Calculations on a (101̄0) slab of VTaC₂ [R3̄m, rhombohedral] (film 4.4 angstroms in thickness) with PET-OMat-S (machine-learned potential) yield a γ_surf of 3.2 J/m².
With HSE06@PBE, we obtain for a sheet of Sb6SSe2Te6 [Cm] (1 layer) a theoretical direct gap E_g,dir of 1.256 eV.
With DFT (PBEsol), we obtain for Ta incorporated on the Ti sublattice in Ni₃TiAs₄ [P3̄m1, trigonal] (site fraction 1/4) an electronic DOS in a window of about ±0.4 eV centered on the Fermi energy of 0.481 states/eV per atom.
With MACE-MPA-0 (machine-learned potential), we obtain for a neutral Sn-on-Si antisite (next to 2 Si and 2 Sn) in SnSi3 [P-4m2] (32-atom cell, Si-rich) a defect formation energy of -0.2 eV.